Simulation summary

amorphous SiO2 with one OH group to six Si (modelled as Si36O75H6), reaction Si-O + H2 → Si-H + H-O of one molecule with one Si-O bond, at one 1.63 Å bond picked for a low product, with the attacked Si bonded to 4 O, and the leaving O to 2 Si at an angle of 125° to the bond, before the molecule comes / r2SCAN+rVV10 (remark: the glass is a bond-switching model) / Bader charge of the attacked Si: 3.26 e / Bader charge of the leaving O: -1.64 e
amorphous silicon oxycarbide with 9% C and no H (modelled as Si42C10O64), reaction Si-O + NH3 → Si-NH2 + H-O of one molecule with one Si-O bond, at one 1.61 Å bond picked as typical, with the attacked Si bonded to 4 O, and the leaving O to 2 Si at an angle of 129° to the bond, with the molecule beside it, before it reacts / r2SCAN+rVV10 (remark: the glass is a bond-switching model) / Bader charge of the attacked Si: 3.27 e / Bader charge of the leaving O: -1.63 e / Bader charge of the molecule's N: -1.19 e / Bader charge of the transferred H: 0.40 e
Si$_{32}$P$_4$O$_{74}$ model of phosphosilicate glass with one phosphorus atom per eight silicon atoms, reaction Si-O + H2 → Si-H + H-O of one molecule with one Si-O bond, transition state for attack on a representative 1.62 Å Si–O bond, attacked Si coordinated by 4 O, leaving O by 2 Si at 137° to that bond / r2SCAN+rVV10 (remark: the glass is a bond-switching model) / Bader charge of the attacked Si: 3.20 e / Bader charge of the leaving O: -1.53 e / Bader charge of the molecule's attacking H: -0.54 e / Bader charge of the transferred H: 0.50 e
Si$_2$N$_2$O glass, reaction Si-N + H2O → Si-OH + H-N of one molecule with one Si-N bond, encounter complex before reaction at one 1.79 Å bond selected for a low-lying TS, attacked Si centre with 4 N ligands, departing N linked to 3 Si at 93° and 156° to that bond / r2SCAN+rVV10 (remark: a learned potential made the glass) / Bader charge of the attacked Si: 3.08 e / Bader charge of the leaving N: -2.30 e / Bader charge of the molecule's O: -1.30 e / Bader charge of the transferred H: 0.65 e
amorphous La2Si2O7, reaction Si-O + H2O → Si-OH + H-O of one molecule with one Si-O bond, at one 1.61 Å bond picked for a low transition state, with the attacked Si bonded to 4 O, and the leaving O to 1 Si and 2 La at angles of 115° and 144° to the bond, with the molecule beside it, before it reacts / r2SCAN+rVV10 (remark: a learned potential made the glass; other bonds change too) / Bader charge of the attacked Si: 3.21 e / Bader charge of the leaving O: -1.53 e / Bader charge of the molecule's O: -1.32 e / Bader charge of the transferred H: 0.65 e
Si$_{36}$N$_{22}$C$_{28}$H$_{54}$ model of a-SiCN:H at 39 at% H, reaction Si-CH3 + HF → Si-F + CH4 of one molecule with one Si-CH3 bond, at one 1.86 Å bond picked for a low transition state, with the attacked Si bonded to 2 N and 2 C, and the leaving C to 3 H and 1 Si at angles of 110°, 111° and 112° to the bond, before the molecule comes / r2SCAN+rVV10 (remark: the glass is a bond-switching model) / Bader charge of the attacked Si: 2.98 e / Bader charge of the leaving C: -0.79 e
hydrogenated amorphous silicon carbide (SiC:H) with 42% H (modelled as Si40C44H60), reaction Si-H + HCl → Si-Cl + H2 of one molecule with one Si-H bond, at one 1.49 Å bond picked for a low transition state and for a low product, with the attacked Si bonded to 1 H and 3 C, and the leaving H to 1 Si, at the transition state / r2SCAN+rVV10 (remark: the glass is a bond-switching model) / Bader charge of the attacked Si: 2.72 e / Bader charge of the leaving H: -0.34 e / Bader charge of the molecule's Cl: -0.67 e / Bader charge of the transferred H: 0.21 e
organosilicate glass (SiCOH) with one methyl group to each Si (modelled as Si22C22O33H66), reaction Si-O + NH3 → Si-NH2 + H-O of one molecule with one Si-O bond, at one 1.63 Å bond picked as typical, with the attacked Si bonded to 3 O and 1 C, and the leaving O to 2 Si at an angle of 133° to the bond, at the transition state / r2SCAN+rVV10 (remark: the glass is a bond-switching model) / Bader charge of the attacked Si: 3.13 e / Bader charge of the leaving O: -1.55 e / Bader charge of the molecule's N: -1.51 e / Bader charge of the transferred H: 0.56 e
SiOₓ glass (x = 1.75, simulated as Si$_{40}$O$_{70}$), reaction Si-O + NH3 → Si-NH2 + H-O of one molecule with one Si-O bond, before reaction, molecule next to a 1.61 Å scissile bond chosen as representative, where the attacked silicon has 4 O ligands and the leaving oxygen binds 2 Si at 142° to the bond / r2SCAN+rVV10 (remark: the glass is a bond-switching model; other bonds change too) / Bader charge of the attacked Si: 3.26 e / Bader charge of the leaving O: -1.64 e / Bader charge of the molecule's N: -1.28 e / Bader charge of the transferred H: 0.43 e
amorphous SiBCN with 8 at.% H (Si$_{28}$B$_{24}$N$_{54}$C$_8$H$_{10}$ model), reaction Si-C + H2O → Si-OH + H-C of one molecule with one Si-C bond, TS geometry, one site chosen for a low TS energy (before reaction: bond length 1.93 Å, Si under attack bound to 3 N and 1 C, departing C bound to 2 B and 2 Si at 95°, 112° and 129° from the bond) / r2SCAN+rVV10 (remark: the glass is a bond-switching model; other bonds change too; a higher saddle may lie on the way) / Bader charge of the attacked Si: 3.10 e / Bader charge of the leaving C: -2.46 e / Bader charge of the molecule's O: -1.47 e / Bader charge of the transferred H: 0.61 e
Si$_3$N$_4$ glass, reaction Si-N + NH3 → Si-NH2 + H-N of one molecule with one Si-N bond, at the saddle point for one 1.8 Å bond chosen for a low-lying saddle, Si under attack bound to 4 N, departing N bound to 3 Si at 114° and 115° from the bond / r2SCAN+rVV10 (remark: a learned potential made the glass; other bonds change too; the attacked bond doesn't fully break) / Bader charge of the attacked Si: 3.06 e / Bader charge of the leaving N: -2.12 e / Bader charge of the molecule's N: -1.54 e / Bader charge of the transferred H: 0.50 e
amorphous organosilica (SiCOH) with a quarter of its siloxane linkages replaced by Si-CH$_2$-Si (represented by Si$_{32}$C$_{16}$O$_{48}$H$_{32}$), reaction Si-O + H2O → Si-OH + H-O of one molecule with one Si-O bond, for a single Si–O bond of 1.63 Å chosen as representative, the attacked Si having 2 O and 2 C nearest neighbours and the leaving O having 2 Si subtending 145°, molecule adjacent prior to reaction / r2SCAN+rVV10 (remark: the glass is a bond-switching model) / Bader charge of the attacked Si: 3.04 e / Bader charge of the leaving O: -1.64 e / Bader charge of the molecule's O: -1.25 e / Bader charge of the transferred H: 0.61 e
amorphous Si:H at 10 at.% H concentration (cell composition H$_{12}$Si$_{108}$), reaction Si-Si + HF → Si-F + H-Si of one molecule with one Si-Si bond, at one 2.37 Å bond picked as typical, with the attacked Si bonded to 4 Si, and the leaving Si to 4 Si at angles of 90°, 96° and 116° to the bond, at the transition state / r2SCAN+rVV10 (remark: a learned potential made the glass; the highest of 2 saddles) / Bader charge of the attacked Si: 0.13 e / Bader charge of the leaving Si: 0.12 e / Bader charge of the molecule's F: -0.77 e / Bader charge of the transferred H: -0.29 e
a-SiN:H with 20 at.% H (Si$_{44}$N$_{62}$H$_{26}$ model), reaction Si-H + NH3 → Si-NH2 + H2 of one molecule with one Si-H bond, at one 1.48 Å bond picked as typical, with the attacked Si bonded to H at 1.48, N at 1.73, N at 1.74 and N at 1.81 Å, and the leaving H to 1 Si, in the product / r2SCAN+rVV10 (remark: the glass is a bond-switching model) / Bader charge of the attacked Si: 3.08 e / Bader charge of the molecule's N: -1.64 e
SiOₓ glass (x = 1.5, simulated as Si$_{44}$O$_{66}$), reaction Si-O + H2O → Si-OH + H-O of one molecule with one Si-O bond, at one 1.64 Å bond picked for a low transition state, with the attacked Si bonded to 3 O and 1 Si, and the leaving O to 2 Si at an angle of 141° to the bond, in the product / r2SCAN+rVV10 (remark: the glass is a bond-switching model) / Bader charge of the attacked Si: 2.38 e / Bader charge of the leaving O: -1.49 e / Bader charge of the molecule's O: -1.47 e / Bader charge of the transferred H: 0.67 e
amorphous SiOCN with 11% H (modelled as Si40O40N18C10H14), reaction Si-O + HF → Si-F + H-O of one molecule with one Si-O bond, at one 1.63 Å bond picked as typical, with the attacked Si bonded to 2 O, 1 N and 1 C, and the leaving O to 2 Si at an angle of 126° to the bond, before the molecule comes / r2SCAN+rVV10 (remark: the glass is a bond-switching model) / Bader charge of the attacked Si: 3.05 e / Bader charge of the leaving O: -1.64 e